{"compound": "pair of neutral Al and Ni atoms in vacuum", "system": "lowest-energy electronic solution found, vs. two non-interacting atoms", "method": "scalar-relativistic CCSD(T)", "remark": "not checked against measurements; less sure, as one determinant describes the pair poorly", "interaction energy (0.9 Å apart) [eV]": 87.27}
{"compound": "pristine m-WO₃(001)", "system": "ordered monolayer of the thiol C6H6S (R-SH → RS* + H*, R = phenyl, H* on a surface anion), areal density 1.84 nm⁻², 1-molecule supercell", "method": "BEEF-vdW on rev-vdW-DF2 geometries", "remark": "not checked against measurements; protons moved, so the layer isn't quite the equation's product", "reaction energy per molecule (from the uncoated surface and the gas, negative if favourable) [eV]": -0.70}
{"compound": "Mg3Pt", "space_group": "P63/mmc", "system": "r2SCAN structure", "method": "r²SCAN + Boltzmann transport with a constant mean free path", "remark": "not checked against measurements", "transverse orbital magnetoresistance Δρ/ρ (averaged over three axes, with field times mean free path at 100 T nm) [%]": 1.7, "transverse orbital magnetoresistance Δρ/ρ (averaged over three axes, with field times mean free path at 1000 T nm) [%]": 36, "longitudinal orbital magnetoresistance Δρ/ρ (averaged over three axes, with field times mean free path at 100 T nm) [%]": 0.76, "longitudinal orbital magnetoresistance Δρ/ρ (averaged over three axes, with field times mean free path at 1000 T nm) [%]": 15}
{"compound": "B-doped orthorhombic Pbcn HfO₂ with 6.25% of cation sites doped and charge-compensating O vacancies on 1.56% of O sites", "system": "fully relaxed, single Hf₃₀B₂O₆₃ SQS", "method": "HSE06 on r²SCAN+rVV10 geometries", "remark": "not checked against measurements", "energy relative to the polar Pca21 phase [meV per formula unit]": 48.8}
{"compound": "cyclo[C(CH₃)CH₂CH₂CHCH]* on Pt(111)", "method": "rev-vdW-DF2", "shortest bond from adsorbate C to surface Pt [Å]": 2.11, "longest C-C bond length within the adsorbate [Å]": 1.54}
{"compound": "reaction Ni(tmeda)Cl2* → Ni(CH3N(CH3)CH2CHN(CH3)CH3)Cl2* + H* on Al/Ni-terminated NiAl(110)", "system": "tmeda: tetramethylethylenediamine", "method": "harmonic transition-state theory on RPBE//rev-vdW-DF2", "remark": "may be bound too weakly, as this method favours another spin", "log10 of the forward rate constant in s⁻¹ (200 °C)": -12.5, "log10 of the forward rate constant in s⁻¹ (300 °C)": -8.0, "log10 of the forward rate constant in s⁻¹ (400 °C)": -4.8, "log10 of the backward rate constant in s⁻¹ (300 °C, per site at unit coverages)": -6.8, "log10 of the reaction probability per collision from the gas (300 °C)": -24.4}
{"compound": "one As-for-Si substitution 4.4 Å deep in tetragonal WSi₂(112) with Si termination", "method": "rev-vdW-DF2", "height of As above the clean surface's top atoms [Å]": -4.39, "displacement of As from the lattice site [Å]": 0.02, "distance from As to the nearest W [Å]": 2.58, "distance from As to the nearest Si [Å]": 2.68, "Bader charge of As [e]": -0.44, "largest displacement of a host atom [Å]": 0.15}
{"compound": "aqueous conversion of [Cu(OH)(H2O)5]⁺ (octahedral, doublet) to [Cu(OH)(H2O)3]⁺ (square planar, doublet)", "system": "equation balanced using liquid H2O", "method": "ωB97M-V/SMD//B3LYP-D4 with no outer waters", "remark": "not checked against measurements", "standard Gibbs energy change at 25 °C [kJ/mol]": 13.3}
{"compound": "gas-phase dissociative electron attachment e⁻ + SeEtF → SeF⁻ + C2H5", "method": "PBE0-D3(BJ)//ωB97X-D3(BJ)", "remark": "not checked against measurements", "thermochemical threshold energy at 0 K [eV]": 0.48}
{"compound": "gaseous BH2(AsH3)", "system": "name: (arsine)dihydridoboron", "method": "CCSD(T)//ωB97X-D3(BJ)", "remark": "not checked against measurements; the neutral has a lower form", "vertical ionization energy [eV]": 6.68, "adiabatic ionization energy [eV]": 6.48, "adiabatic electron affinity (the anion is rearranged) [eV]": 3.49}
{"compound": "amorphous Si₃N₄ with 4.3 NH₂ and 4.3 NH per 100 Å² of surface", "system": "reaction [C4H7O2]* + Ru(tmm)(CO)3 → [C4H7O2]Ru(tmm)(CO)2* + CO (Ru(tmm)(CO)3 = tricarbonyl(trimethylenemethane)ruthenium) at a full inhibitor layer of butanoic acid (bound by nPrCOOH + NH2* → C4H7O2* + NH3; 4.3 per nm²), less one molecule per cell,, A = 1.16 nm², P = 10 Pa", "method": "transition-state theory on optB88-vdW//r²SCAN+rVV10", "remark": "not checked against measurements; an unconfirmed saddle; its edge-sharing tetrahedra may be unusually reactive; one patch of a glass that a learned potential made; the slab has a lower form; with estimated vibrations", "Arrhenius activation energy of the reaction from the adsorbed state (250 °C) [eV]": 2.04, "log10 of the rate constant of the reaction from the adsorbed state in s⁻¹ (250 °C)": -6.2, "log10 of the reverse rate constant in s⁻¹ (250 °C)": 9.9, "log10 of the reaction probability per collision (250 °C)": -17.4}
{"compound": "amorphous multicomponent oxide with In, Ga and Zn cations in a mole ratio of 1:2:1", "system": "In atom (neighbours O at 2.07, 2.11, 2.21, 2.23 and 2.28 Å; nearest metal Ga at 2.98 Å; 3.61 Å from the defect) at an O vacancy holding one H (charge 0; as H on metal; the missing O was bonded to 1 In and 2 Ga; nearest metals Ga at 1.9 Å, In at 2.6 Å, Ga at 2.7 Å, In at 3.0 Å and In at 3.6 Å)", "method": "LAK on r²SCAN geometries", "remark": "not checked against measurements; a learned potential made the glass; the isotropic part lacks core polarization; this form is never the stable one in HSE06", "isotropic ¹¹⁵In hyperfine coupling [MHz]": 20.5, "principal ¹¹⁵In hyperfine value (smallest in size) [MHz]": 18.4, "principal ¹¹⁵In hyperfine value (middle in size) [MHz]": 19.5, "principal ¹¹⁵In hyperfine value (largest in size) [MHz]": 23.5}
{"compound": "A-type La₂O₃", "system": "interstitial C diffusion, path: the lowest for long-range travel within one plane, charge -2", "method": "DFT-PBEsol", "remark": "a rival form or path lies close; not checked against measurements", "lowest principal value of the saddle's elastic dipole less the ground state's orientation average (positive if it expands the crystal) [eV]": -7.2, "middle principal value of the saddle's elastic dipole less the ground state's orientation average (positive if it expands the crystal) [eV]": -1.0, "highest principal value of the saddle's elastic dipole less the ground state's orientation average (positive if it expands the crystal) [eV]": 9.2}
{"compound": "gas-phase reaction MoCl5 + cyclo[OSiH2OSiH2OSiH2OSiH2] → Mo(OSiH2OSiH2OSiH2OSiH2Cl)Cl4", "system": "second reactant: a molecular model of a siloxane ring of four Si; surface modeled: silica", "method": "transition-state theory with Eckart tunneling on ωB97M-V//ωB97X-D3(BJ)", "remark": "not checked against measurements", "log10 of the rate constant in cm³ molecule⁻¹ s⁻¹ (100 °C, high-pressure limit)": -23.0, "log10 of the rate constant in cm³ molecule⁻¹ s⁻¹ (200 °C, high-pressure limit)": -21.6, "log10 of the rate constant in cm³ molecule⁻¹ s⁻¹ (300 °C, high-pressure limit)": -20.7, "log10 of the rate constant in cm³ molecule⁻¹ s⁻¹ (400 °C, high-pressure limit)": -20.0}
{"compound": "wurtzite Al₀.₈₃Sc₀.₁₇N with 16.7% Gd on the cation sublattice", "system": "σ = 0, Al₃₂Sc₈Gd₈N₄₈ SQS (one configuration), lowest path found for P reversal of 48 f.u., no constraint on the path", "method": "DFT (LDA)", "remark": "not checked against measurements", "switching barrier [meV per formula unit]": 44.6}
{"compound": "clean TiN(100) versus NH₂/NH-terminated amorphous Si₃N₄ (4.3 and 4.3 nm⁻², respectively)", "system": "initial uptake of bis(cyclopentadienyl)ruthenium after the inhibitor butanal (100 Pa; a layer with a one-molecule gap in each cell wherever it stays), precursor pressure at the surface 10 Pa", "method": "transition-state theory on r²SCAN+rVV10 (no better than guessing on published processes)", "remark": "this method missed its lab check on sticking probabilities; first steps on ideal surfaces, not a film's selectivity; one patch of a glass that a learned potential made; the limits are for a further step that takes 1 s or no time; the slab has a lower form; this approach missed its lab check on selectivity; uptake on TiN(100) is rough", "lower limit of log10 of the uptake rate on TiN(100) over that on Si3N4 (150 °C)": -12.4, "lower limit of log10 of the uptake rate on TiN(100) over that on Si3N4 (250 °C)": -9.9, "lower limit of log10 of the uptake rate on TiN(100) over that on Si3N4 (350 °C)": -9.5, "upper limit of log10 of the uptake rate on TiN(100) over that on Si3N4 (150 °C)": -11.3, "upper limit of log10 of the uptake rate on TiN(100) over that on Si3N4 (250 °C)": -8.9, "upper limit of log10 of the uptake rate on TiN(100) over that on Si3N4 (350 °C)": -7.3}
{"compound": "wurtzite GaN", "space_group": "P63mc", "system": "vacancy of Ga next to a vacancy of N, net spin 1 μB at charge +1 and 0 μB at charge 0", "method": "DFT-r2SCAN", "remark": "from an extrapolated curve; such barriers missed their lab check, and real ones can be far lower", "classical capture barrier from the configuration-coordinate curves (hole capture at charge 0) [eV]": 0.21}
{"compound": "copper niobium telluride CuNbTe₂", "space_group": "P2₁/m", "system": "structure optimized with r2SCAN, axes chosen so that c > a > b", "method": "LAK", "mean Fermi velocity [×10⁵ m/s]": 3.48}
{"compound": "ion-pair production in the gas phase (e + InF₂(OH) → InF₂⁺ + OH⁻ + e)", "method": "r²SCAN-D4//ωB97X-D3(BJ)", "remark": "not checked against measurements", "thermochemical threshold energy at 0 K [eV]": 10.72}
{"compound": "NiSi", "space_group": "Pnma", "system": "free-standing 1.17 nm thick (010) film, 7 atomic layers, with 3.5 O atoms/nm² adsorbed in an ordered layer on the top face, 300 K, current along [001]", "method": "RPBE on rescaled r²SCAN geometries", "remark": "not checked against measurements", "ballistic conductance per width (Fermi level shifted by -0.2 eV) [G₀/nm]": 4.50, "ballistic conductance per width (Fermi level shifted by -0.1 eV) [G₀/nm]": 5.06, "ballistic conductance per width (Fermi level shifted by +0.1 eV) [G₀/nm]": 5.64, "ballistic conductance per width (Fermi level shifted by +0.2 eV) [G₀/nm]": 5.22}
{"compound": "bare (100)-oriented silicon surface with asymmetric dimers in a primitive (2×2) pattern", "system": "C atom (bonded to 3 H and C; C-C 1.53 Å; one of 2 alike) of intact adsorbed GaEt3, surface concentration Γ = 0.85 nm⁻²", "method": "r²SCAN ΔSCF on r²SCAN+rVV10 geometries", "remark": "not checked against measurements; at best metastable, as a reacted form is lower", "core-level C 1s binding-energy shift (relative to C bonded to 3 H and C in gaseous GaEt3) [eV]": -1.38, "initial-state part of the C 1s shift (relative to C bonded to 3 H and C in gaseous GaEt3) [eV]": 0.42, "final-state (screening) part of the C 1s shift (relative to C bonded to 3 H and C in gaseous GaEt3) [eV]": -1.80}
{"compound": "diamond (C)", "system": "F_C defect, lowest-energy configuration for each charge state", "method": "DFT-HSE06", "change in formation energy at a hydrostatic volume change of -1.5% (charge +1, Fermi level at the valence band top) [meV]": 274, "change in formation energy at a hydrostatic volume change of +1.5% (charge +1, Fermi level at the valence band top) [meV]": -272, "change in formation energy at -2% biaxial strain in the (001) plane in the most favourable orientation (charge +1, Fermi level at the valence band top) [meV]": 600, "change in formation energy at +2% biaxial strain in the (001) plane in the most favourable orientation (charge +1, Fermi level at the valence band top) [meV]": -460, "change in formation energy at -1% strain under uniaxial stress along [110] in the most favourable orientation (charge +1, Fermi level at the valence band top) [meV]": 167, "change in formation energy at +1% strain under uniaxial stress along [110] in the most favourable orientation (charge +1, Fermi level at the valence band top) [meV]": -127}
{"compound": "Al3Sc", "space_group": "Pm-3m", "system": "interstitial B, most stable site, B next to 4 Al and 2 Sc", "method": "DFT-r2SCAN", "shortest B-Al distance [Å]": 2.07, "shortest B-Sc distance [Å]": 2.22, "distance of B from the nearest ideal Al site [Å]": 2.04}
{"compound": "a 4-layer stack of InSe in AbbA BccB CbbC AccA stacking", "system": "sites lettered from the bottom, anions in capitals", "method": "DFT (LDA)", "remark": "not checked against measurements; the LDA lacks long-range dispersion", "interlayer binding energy (per interface) [meV/Å²]": 10.08}